DFT results

Ge3C (P-4m2), +2.4% shear strain between [100] and [001]; DFT-PBE; mean NN distance: 2.181 angstrom; min. C–1NN distance: 2.109 angstrom; d_max from C to its first coordination shell: 2.137 angstrom
W4SSe7 (P3m1), biaxially strained by +2% in the (0001) plane, cell otherwise fixed; PBE+D3(BJ); mean NN distance: 2.527 angstrom; min. S–1NN distance: 2.439 angstrom; d_max from S to its first coordination shell: 2.439 angstrom
aluminum nitride (AlN) (P6_3mc), in the unit cell of NbN; DFT-PBEsol; mean NN distance: 1.903 angstrom; Al-site bond length averaged over the 4 nearest neighbours: 2.037 angstrom
RbCuMnN2 (P-4m2), on the lattice of RbCuTaN2; DFT-PBE; mean NN distance: 2.261 angstrom; Mn-site bond length averaged over the 4 nearest neighbours: 2.034 angstrom